reaction GeCl₂(NH₃)(g) → GeCl(NH₃)(g) + Cl(g)
functional: r2SCAN-D4//ωB97X-D3(BJ)
remark: not checked against measurements
bond dissociation energy at 0 K: 4.17 eV

HBr-mediated Ga–Sb bond scission in the GaSb model cluster GaCl₂(H₂O)-SbH₂ in water, 3 extra explicit H2O, [preassociated etchant] = 1 M, via initial coordination of the entering group to the metal
functional: ωB97M-V/SMD//B3LYP-D4
remark: this method missed its lab check; a structure keeps a stray imaginary mode; includes the metal's uptake of water; the metal may hold too few waters
electronic energy of the reactant complex relative to the separated reactants: -48.2 kJ/mol

MgO, substitutional C impurity at the O site, defect charge of -2
functional: DFT-r2SCAN
distance from C to Mg (the 6 nearest Mg): 2.05 Å
stretching force constant between C and Mg (the 6 nearest Mg): 7.2 eV/Å²

gas-phase addition Nb((CH3)3CN)(N(CH3)2)3 + H2 → NbH((CH3)3CNH)(N(CH3)2)3
functional: transition-state theory with Eckart tunneling on r2SCAN-D4//ωB97X-D3(BJ)
remark: not checked against measurements; may be far slower at low pressure
log10 of the rate constant in cm³ molecule⁻¹ s⁻¹ (100 °C, high-pressure limit): -27.2
log10 of the rate constant in cm³ molecule⁻¹ s⁻¹ (200 °C, high-pressure limit): -24.1
log10 of the rate constant in cm³ molecule⁻¹ s⁻¹ (300 °C, high-pressure limit): -22.0
log10 of the rate constant in cm³ molecule⁻¹ s⁻¹ (400 °C, high-pressure limit): -20.5

quartz (SiO₂) (space group P3₂21, trigonal), substitutional Sb impurity at the Si site, total magnetic moment 0 μB for q = +1 and 1 μB for q = 0
functional: HISS
mass-weighted displacement ΔQ between the charge states (+1/0): 6.02 amu^½ Å
largest displacement of an atom between the charge states (+1/0): 0.72 Å

post-reaction complex of the gas-phase protolysis SiH₃N(CH₃)₂ + HCOOH → SiH₃OCHO + HN(CH₃)₂, singlet state
functional: PBE0-D3(BJ)//ωB97X-D3(BJ)
remark: not checked against measurements
enthalpy at 298 K relative to the separated reactants: -73.8 kJ/mol

AlI₂(ads) on Al₃Ta(110) with Al termination
functional: rev-vdW-DF2
net Bader charge on the adsorbate: -0.43 e
work function change on adsorption (one adsorbate per 1.4 nm²): 0.15 eV
highest harmonic wavenumber of the adsorbate: 335 cm-1

hafnon (HfSiO₄), substitutional Mo impurity at the Si site
functional: DFT-HSE06
zero phonon line (hole capture at charge 0): 3.69 eV
relaxation energy (hole capture at charge 0): 1.04 eV
mean phonon energy (hole capture at charge 0): 89 meV
lower bound on the Huang Rhys factor (hole capture at charge 0): 11.7
classical barrier to nonradiative capture (hole capture at charge 0): 1.68 eV
emission peak if radiative (hole capture at charge 0): 2.64 eV